First-principles data

| Compound | Space group | Case | Theory | Remark | Result |
|---|---|---|---|---|---|
| Ni2Si | Pnma | Fe on Ni's site, the lowest of the inequivalent sites, rich limits set by the pure elements or spontaneous vacancies, ignoring other compounds | optB86b-vdW on r2SCAN geometries | not checked against measurements | Fe impurity formation energy in the Ni-rich limit, referenced to bulk Fe 0.42 eV; Fe impurity formation energy in the Si-rich limit, referenced to bulk Fe -0.39 eV |
| iridium monosilicide (IrSi) | Pnma | Sb_Ir center, rich limits set by the pure elements or spontaneous vacancies, ignoring other compounds | PBEsol on r2SCAN geometries | not checked against measurements | Sb impurity formation energy in the Ir-rich limit, referenced to bulk Sb 3.17 eV; Sb impurity formation energy in the Si-rich limit, referenced to bulk Sb 1.72 eV |